Crystal & Symmetry & Case & Functional & Remark & Specific surface energy [J/m²] & experimental value \\
\hline
NaCl-type barium monotelluride & - & (110) face, film thickness 9.8 Å & DFT-PBEsol & - & 0.5 & - \\
L12 PtFe3 & - & (111) face, film thickness 8.5 Å & DFT-PBE & doubtful: it includes the strain energy of another functional's geometry & 1.9 & - \\
GeBiTe2 & R-3m, #166 & (11-20) face, film thickness 6.2 Å & PET-OMAD-S (machine-learned potential) & - & 0.5 & - \\
Mo5Ti & P2/m, #10 & (100) face, film thickness 8.3 Å & EAM (force field) & - & 2.6 & - \\
RuNiSi2 & P21 & (100) surface, 4.6 Å film & DFT-PBE & doubtful: it includes the strain energy of another functional's geometry & 2.3 & - \\
PtIrO4 & P-42_1m, #113 & (100) face, film thickness 4.6 Å & MACE-MPA-0 (machine-learned potential) & - & 1.3 & - \\
ZnHgCu2 & Pmmm, #47 & (110) face, film thickness 4.3 Å & PW91 & doubtful: it includes the strain energy of another functional's geometry & 0.8 & - \\
InSc2N3 & Immm, #71 & (001) face, film thickness 9.6 Å & DFT (LDA) & doubtful: it includes the strain energy of another functional's geometry & 2.9 & - \\
NbLaBa2O6 & C2/m, #12 & (010) face, film thickness 12.1 Å & PET-OMAD-S (machine-learned potential) & - & 0.9 & - \\
Ta2AsP & Imm2 & (100) surface, 6.8 Å film & PET-OMat-S (machine-learned potential) & - & 2.3 & - \\
Al4CuPt & I422, #97 & (100) face, film thickness 9.2 Å & DFT-r2SCAN & doubtful: it includes the strain energy of another functional's geometry & 1.4 & - \\
titania-II & - & (001) face, film thickness 7.3 Å & PET-OMat-S+D3(BJ) (machine-learned potential) & - & 1.5 & TiO2 (rutile, P42/mnm): mean surface energy = 2.2 J/m² (anhydrous surface) \\
InScY2N4 & C2/m, #12 & (010) face, film thickness 5.0 Å & SevenNet-l3i5 (machine-learned potential) & - & 2.1 & - \\
LaAlGe & I41md & (110) surface, 6.2 Å film & DFT (LDA) & doubtful: it includes the strain energy of another functional's geometry & 1.2 & - \\
HfBaO2 & R3m, #160 & (11-20) face, film thickness 7.3 Å & SevenNet-0 (machine-learned potential) & - & -0.1 & - \\
Ni2Pd4Si3 & Amm2, #38 & (010) face, film thickness 10.6 Å & DFT-PBE & doubtful: it includes the strain energy of another functional's geometry & 1.8 & - \\
niobium metal (Nb) & Im-3m, #229 & (001) face, film thickness 14.7 Å & DFT-PBEsol & - & 2.6 & Nb (Im-3m): mean surface energy = 2.1 J/m² (high temperature, printed temperature unit doubtful) \\
NiCoVSi6 & I4mm, #107 & (100) face, film thickness 7.2 Å & DFT-PBE & - & 1.4 & - \\
Ru4Nb3Ta & Cmmm, #65 & (010) face, film thickness 18.0 Å & RPBE & doubtful: it includes the strain energy of another functional's geometry & 2.8 & - \\
AlGaInAs3 & Imm2, #44 & (100) face, film thickness 4.1 Å & DFT-PBE & doubtful: it includes the strain energy of another functional's geometry & 0.5 & - \\
InGaS3 & R3c & (11-20) surface, 12.7 Å film & DFT-PBEsol & - & 0.3 & - \\
GeSiN2O & Cc & (010) surface, 5.6 Å film & DFT (LDA) & doubtful: it includes the strain energy of another functional's geometry & 2.1 & - \\
nickel (Ni) & Fm-3m, #225 & (111) face, film thickness 8.0 Å & DFT-PBE & doubtful: it includes the strain energy of another functional's geometry & 1.9 & Ni (Fm-3m): mean surface energy = 1.94 J/m² (at melting point, in vacuum, zero creep) \\
fluorite-type nickel disilicide & - & (111) face, film thickness 15.7 Å & DFT-PBE & - & 1.0 & - \\
t-zirconium oxide & - & (100) face, film thickness 7.2 Å & PET-OMAD-S (machine-learned potential) & - & 1.1 & ZrO2 (tetragonal, P42/nmc): mean surface energy = 0.9 J/m² (nanostructure, surface enthalpy, nanocrystalline samples, area from XRD crystallite size, oxide melt solution calorimetry) \\
InAlP2 & Cm & (010) surface, 4.0 Å film & MACE-MPA-0 (machine-learned potential) & - & 0.6 & - \\
Li4PCl & R-3m, #166 & (11-20) face, film thickness 10.5 Å & DFT-PBE & doubtful: it includes the strain energy of another functional's geometry & 0.4 & - \\
In8CuAu & C222, #21 & (010) face, film thickness 11.9 Å & DFT (LDA) & doubtful: it includes the strain energy of another functional's geometry & 0.6 & - \\
MoW2SiGe5 & C2, #5 & (001) face, film thickness 13.5 Å & DFT-PBEsol & - & 1.4 & - \\
L11 NiCu & - & (11-20) face, film thickness 5.0 Å & MACE-MPA-0 (machine-learned potential) & - & 2.0 & - \\
MgZn3O4 & Cm & (010) surface, 4.9 Å film & SevenNet-l3i5+D3(BJ) (machine-learned potential) & - & 1.3 & - \\
Pd2GeSi & Pmn2_1, #31 & (100) face, film thickness 6.9 Å & DFT-PBE & - & 1.1 & - \\